First-principles data

When orthorhombic Mg5Ag6Ga [Immm, No. 71] is calculated with r2SCAN meta-GGA, the θ_D from elastic constants is 270.4 K. We ran rev-vdW-DF2 on Pd2Se3 [Cmcm] and found that its onset of the high-absorption region (α ≥ 10/μm) is 1.012 eV, its R at 589 nm is 45.91 %, its optical constant n at 589 nm is 3.726, its absorption index k at 589 nm is 2.284, its optical constant n at 193 nm is 1.466 and its absorption index k at 193 nm is 1.550. We ran MACE-MPA-0 (machine-learned potential) on orthorhombic Cu3Mo13 [Amm2, No. 38] and found that its ΔE_f is 0.17 eV per atom. When rhombohedral Ni2PdSn4 [R-3m, No. 166] is calculated with PET-OMat-S (machine-learned potential), the ΔE_f is -0.29 eV per atom.